orthorhombic TiTa5W6 (001) (space group Immm, no. 71) (20.3 Å thick layer) was studied in r²SCAN, where its mean nearest-neighbour distance equals 2.755 Å, its film thickness measured between the outermost atomic centers equals 18.11 Å and its shortest interatomic distance d_min equals 2.705 Å. Within r²SCAN, the (110) surface of HfAuCuZn (space group F-43m) (4.5 Å film) is found to have a mean nearest-neighbour distance of 2.660 Å, a film thickness measured between the outermost atomic centers of 3.005 Å and a shortest interatomic distance d_min of 2.590 Å.